Calculated properties

We ran rev-vdW-DF2//r2SCAN+rVV10 on the reaction [C4H12NSi]* + Ru(tmm)(CO)3 → [C4H12NSi]Ru(tmm)(CO)2* + CO (Ru(tmm)(CO)3 = tricarbonyl(trimethylenemethane)ruthenium) at a full inhibitor layer of bis(dimethylamino)dimethylsilane (bound by SiMe2(NMe2)2 + H* → SiC4H12N* + C2H7N; 0.7 per nm²) on methylated a-SiO₂ (SiOCH model) with 2.8 Si-CH₃ and 1.4 OH per nm² (A = 1.45 nm² per cell) (remark: not checked against measurements; an unconfirmed saddle; one patch of a glass that a learned potential made; the slab may have a lower form) and found that its TS energy relative to separated reactants is 1.43 eV and its activation barrier from the adsorbed state is 1.96 eV.
When the reaction Al-O + CH3OH → Al-OCH3 + H-O of one molecule with one Al-O bond in Al₂O₃ glass (2 typical bonds, averaged) is calculated with r2SCAN+rVV10 (remark: barely checked against measurements; a learned potential made the glass; probably about 0.2 eV too low, to judge by coupled cluster on molecules; the search is unsure in glasses with a metal; many such bonds gave no path; the molecule may have easier ways to react; at some sites the attacked bond doesn't fully break; a higher saddle may lie on the way; at some sites it includes a lasting rearrangement of the glass), the saddle-point energy (isolated molecule + pristine glass taken as zero) is 4.63 eV.